First-principles data

Ba2In5Sn3 [Ibam]
functional: r2SCAN
average Ba Bader charge: 1.31 e
average In Bader charge: -0.19 e
average Sn Bader charge: -0.56 e

CaIn2P2 [R-3m]
functional: r2SCAN with spin–orbit coupling
spin splitting of the valence band: 0.00 meV
α (VB spin splitting): 0.00 eV Å
spin splitting Δ_CB: 0.00 meV
coefficient α of the linear-in-k spin splitting in the conduction band: 0.00 eV Å